DFT results

1. vitreous Al$_{3}$O$_{3}$N, reaction Al-O + HBr → Al-Br + H-O of one molecule with one Al-O bond, lowest located in a site search for this bond type: r2SCAN+rVV10 (remark: this method missed its lab check on reaction energies; a learned potential made the glass; the search is unsure in glasses with a metal) overall reaction energy from the free gas molecule and guest-free glass to the product (negative if downhill) 0.78 eV
2. the aqueous reaction S(O)2(OH)(OOH) + SiH(OH)(SiH3)2 → H2SO4 + SiH(OH)(SiH3)(OSiH3), undissociated molecules at 1 mol/L in pure water, no explicit solvent: LC-ωPBE-D3(BJ)/SMD//B3LYP-D4 (remark: checked against only a few measurements) Gibbs free energy of reaction at 25 °C -541.9 kJ/mol
3. amorphous In-Zn oxide (In:Zn = 1:3), O atom (bonded to 4 Zn; 3.42 Å from the defect) at an O vacancy holding one H (charge -1; as H on metal; the missing O was bonded to 1 In and 3 Zn; nearest metals In at 1.5 Å, Zn at 1.8 Å, Zn at 1.9 Å, Zn at 2.2 Å and In at 3.3 Å): r²SCAN (remark: not checked against measurements; a learned potential made the glass; it may ionize in a larger cell; metals trap two of the electrons, and in HSE06 such forms are almost never as stable as charge +1; without the cell's charged background, about 0.2 eV higher per unit of positive charge; with the core hole its sign may differ) ΔE$_{B}$(O 1s, initial state) with respect to the pristine-film O average -0.22 eV, initial-state oxygen 1s core-electron binding energy minus that of the same atom without the defect -0.06 eV
4. the gas-phase ion-pair formation e⁻ + Ti(SiMe3)(OMe)3 → Ti(OMe)3⁺ + SiMe3⁻ + e⁻: B2GP-PLYP-D3(BJ)//ωB97X-D3(BJ) (remark: not checked against measurements) 0 K thermochemical limit for the reaction 7.83 eV
5. Pt(111) at zero adsorbate coverage, etch step CF4(g) → CF3 (on 1 Pt) + F (on 1 Pt) (CF4 breaking its C-F bond), 1.07 nm² supercell: rev-vdW-DF2//r2SCAN+rVV10 (remark: not checked against measurements; its electronic state is in doubt) adsorption energy of the reactant in the initial state, negative when bound -0.15 eV, reaction energy referenced to the separated reactants 0.37 eV
6. HCOOH* dissociation into HCOO* + H* on the Rh(111) surface at an acac coverage of 1.3 nm⁻², 1.57 nm² cell, acac: acetylacetonate: rev-vdW-DF2 stretched O-H bond length in the TS geometry (bond breaking) 1.53 Å, TS imaginary mode frequency with a frozen slab (absolute value) 505 cm-1, net Bader charge of the adsorbate at the transition state -0.41 e, E$_{ZPE}$(TS) − E$_{ZPE}$(IS) -0.19 eV
7. Cu(110) (clean surface), ordered monolayer of the carboxylic acid C9H18O2 (R-COOH → RCOO* + ½ H2, R = octyl), 5.58 × 10¹⁴ molecules/cm², 1 per cell: rev-vdW-DF2 (remark: not checked against measurements; a thicker slab binds a little more weakly) energy change per molecule on reaction of the gas with the uncoated surface (negative if energy is released) -1.70 eV, reaction energy per unit area relative to the uncoated surface and gas-phase molecules (negative = favorable) -9.5 eV/nm²
8. non-crystalline SiO$_{2}$ with 4.1 surface OH per nm², reaction O-H* + O-SiI3* → (O)2SiI2* + HI (later ligand exchange; following O-H* + SiI4 → O-SiI3* + HI; the grafted Si is bonded to one O of the surface), 1.45 nm² supercell: r2SCAN+rVV10 (remark: not checked against measurements; one patch of a glass that a learned potential made) reaction energy to the separated products 0.39 eV, reaction energy to the adsorbed products, before desorption 0.06 eV, product desorption energy 0.33 eV
9. Ru(10$\bar{1}$0) (clean surface), ordered monolayer of the amine C4H11N (R-NH2 → RNH2*, R = butyl), 4.36 × 10¹⁴ molecules/cm², 1 per cell: optB88-vdW on rev-vdW-DF2 geometries (remark: this kind of calculation missed its lab check; such changes were mostly too negative; noisy by about 0.05 eV) work function change upon coating -2.75 eV
10. sapphire (Al$_{2}$O$_{3}$), ($\mathrm{Si_{Al}}$–$\mathrm{H_{i}}$) defect complex, total magnetic moment 1 μB for q = +1 and 0 μB for q = 0, metastable configuration at q = 0: HSE (remark: one charge is never the lowest (negative U)) E(+/0) - E$_{VBM}$ 4.49 eV, E$_{CBM}$ - E(+/0) 3.62 eV
11. As dangling bond (backed by one As, one Ga and one In) with added S near the interface of Al$_{2}$O$_{3}$ on As-terminated In$_{0.5}$Ga$_{0.5}$As(001), 0.9 Å into the In$_{0.5}$Ga$_{0.5}$As from its upper (001) interface with Al$_{2}$O$_{3}$, arsenic-terminated (interface 1): HSE (remark: one site in one model; shallow levels aren't counted; a lower structure may be missing; the passivant also bonds to other atoms) lowest-energy charge state over the entire In$_{0.5}$Ga$_{0.5}$As bandgap -1 e
12. diffusion of the pair of substitutional Mg and a vacancy on Si sites along the coincidence interface of tetragonal MoSi2(110) with Ti-terminated TiN(111), 4:9 coincidence cell, rotation angle 0.1°, TiN strained by 0.9% and 0.6%: r²SCAN (remark: this method missed its lab check; an idealized interface; may be too low, as the bulk's cell is small) migration barrier in the easiest direction minus the bulk's, plus the segregation energy -0.33 eV
13. hydrogen-passivated Si(111) surface with one H per outermost Si atom, C atom (in CH3; bonded to 3 H, and to Si of the surface) of reacted CH2 (turned into CH3 (with H from the slab, on Si)), θ = 0.87 nm⁻²: r2SCAN ΔSCF on r2SCAN+rVV10 geometries (remark: other products may be lower) C 1s binding energy (referenced to the vacuum level of the adsorbate-free surface, calibrated to one measured line) 288.75 eV
14. first transition state in the aqueous cleavage of the Ge-Ge bond of Ge(GeH3)2(OH)-GeH3 (a cluster model of germanium) by NH2O⁻, 3 further explicit waters, etchant at 1 mol/L, associative path; at this point: Ge-O forms and H transfer: B3LYP-D4/C-PCM Ge–Ge_LG distance (LG: leaving group) 2.437 Å, imaginary-mode frequency ν$_{i}$ (magnitude) 826 cm-1, incipient Ge–O bond length 2.644 Å, angle θ between the incipient bond and the bond to the leaving group (LG) 79 °
15. amorphous 2:1:2 indium-gallium-zinc oxide, O atom (bonded to 2 In and 2 Zn; 3.23 Å from the defect) at an O vacancy with one H 2.9 Å away (charge -1; as H on metal; the missing O was bonded to 2 Ga and 1 Zn; the metals nearest to the vacant site are In at 2.1 Å, In at 2.1 Å, Zn at 2.2 Å, Zn at 3.3 Å and Ga at 3.4 Å): r²SCAN (remark: not checked against measurements; a learned potential made the glass; it may ionize in a larger cell; metals trap two of the electrons, and in HSE06 such forms are almost never as stable as charge +1; includes a lasting rearrangement of the glass; without the cell's charged background, about 0.2 eV higher per unit of positive charge; with the core hole its sign may differ) ΔE$_{B}$(O 1s, initial state) with respect to the pristine-film O average 0.25 eV, initial-state oxygen 1s core-electron binding energy minus that of the same atom without the defect 0.03 eV
16. amorphous In-Ga-Zn oxide (In:Ga:Zn = 2:1:3), In atom (bonded to 6 O; 3.97 Å from the defect) at an O vacancy holding one H (charge +1; as H on metal; the missing O was bonded to 2 In and 1 Ga; nearest metals In at 2.1 Å, In at 2.3 Å, Ga at 2.7 Å, Zn at 3.0 Å and Ga at 3.2 Å): r²SCAN (remark: such values missed their lab check, which had only other elements; a learned potential made the glass; includes a lasting rearrangement of the glass) C_Q(¹¹⁵In) 360 MHz, EFG asymmetry parameter η 0.62
17. amorphous Ga-Zn-O with Ga:Zn = 2:1, Zn atom (with a share of the trapped electrons; neighbours O at 1.99, 2.03 and 2.10 Å; nearest metal Ga at 2.46 Å; 1.85 Å from the defect) at an O vacancy with one H 2.2 Å away (charge -1; as H on metal; the missing O was bonded to 2 Ga and 1 Zn; the metals nearest to the vacant site are Ga at 1.2 Å, Zn at 1.9 Å, Ga at 2.4 Å, Ga at 2.7 Å and Zn at 3.1 Å): HSE06 ΔSCF on r2SCAN geometries (remark: not checked against measurements; a learned potential made the glass; metals trap two of the electrons; without the cell's charged background, about 0.2 eV higher per unit of positive charge) zinc 2p core-level binding energy minus its mean value in the film without defects 0.00 eV
18. InP (F$\bar{4}$3m, cubic), Ga_In substitutional defect at a 30° Shockley partial with In core, Burgers vector 1/6⟨112⟩, line along ⟨110⟩, glide plane (111), core structure: glide set, with its core atoms paired along the line, one defect per 16.7 Å of line: r²SCAN (remark: this method missed its lab check in Si) E$_{b}$ to the dislocation (E$_{b}$ > 0 attractive), E$_{F}$ − E$_{VBM}$ = 0.56 eV 0.16 eV, E$_{b}$ to the dislocation (E$_{b}$ > 0 attractive), E$_{F}$ − E$_{VBM}$ = 1.01 eV 0.14 eV
19. monoclinic HfO2 (P21/c), C on O's site next to Sn on Hf's site, charge +1, spin 1/2, on the O site with 3 Hf at a mean 2.08 Å, about C1 symmetry, nucleus: Hf with 6 O at 2.04 to 2.17 Å and 1 C at 2.33 Å, 2.33 Å from the atom with the most spin: PBEsol on HSE06 geometries (remark: this charge is never the stable one) spin density integrated over the atom's Voronoi cell 0.083 electrons
20. RuAl(110) with 1.0 F per nm² on the terrace, etch step *RuF + *F → RuF2(g) (the Ru is an adatom, and takes F from the terrace), 1.00 nm² supercell: r2SCAN+rVV10 (remark: r2SCAN+rVV10's magnetism here may be an artefact; the open-shell product is less sure) ZPE correction to the reaction energy toward the non-interacting products -0.04 eV
21. amorphous In-Ga-Zn oxide (In:Ga:Zn = 1:3:2), 19 O atoms (those within 4 Å of the defect) at an O vacancy with one H 3.6 Å away (charge -1; as H on metal; the missing O was bonded to 1 Ga and 3 Zn; the metals nearest to the vacant site are Zn at 1.2 Å, Ga at 1.6 Å, Zn at 2.4 Å, Ga at 3.0 Å and Ga at 3.5 Å): r²SCAN (remark: not checked against measurements; a learned potential made the glass; metals trap two of the electrons, and in HSE06 such forms are almost never as stable as charge +1; without the cell's charged background, about 0.2 eV higher per unit of positive charge) mean O 1s binding energy shift in the initial-state approximation, relative to the same atoms without the defect -0.04 eV
22. iridium interstitial in amorphous TiSi$_{2}$O$_{6}$, charge state q = +1, arithmetic mean over cells: r²SCAN (remark: a learned potential made the glass) Bader charge of iridium (Ir) at the saddle point of the diffusion hop 0.67 e, total spin moment at the transition state (TS) of the hop 0.0 μB, first-neighbor distance of Ir at the saddle point for migration 2.04 Å, transition-state strain energy of the glass matrix for migration 2.06 eV
23. amorphous In-Zn-O with In:Zn = 1:1, In atom (bonded to 6 O; 3.76 Å from the defect) at an O vacancy with one H 4.6 Å away (charge -1; as H on metal; the missing O was bonded to 3 In and 1 Zn; the metals nearest to the vacant site are In at 1.7 Å, In at 2.3 Å, In at 2.5 Å, In at 2.5 Å and Zn at 3.5 Å): r²SCAN (remark: not checked against measurements; a learned potential made the glass; it may ionize in a larger cell; metals trap two of the electrons, and in HSE06 such forms are almost never as stable as charge +1; without the cell's charged background, about 0.2 eV higher per unit of positive charge; with the core hole its sign may differ) ΔE$_{B}$(In 1s, initial state) with respect to the pristine-film In average -0.14 eV, initial-state indium 1s core-electron binding energy minus that of the same atom without the defect -0.01 eV
24. anatase (TiO$_{2}$), ($\mathrm{Mg_{Ti}}$–$\mathrm{H_{i}}$) defect complex, charge state -1, C1 symmetry, close to Cs: HSE06 at r2SCAN's lattice H–O bond length at the defect 0.969 Å, H···A distance (A = nearest acceptor faced by the defect H, here O) 2.114 Å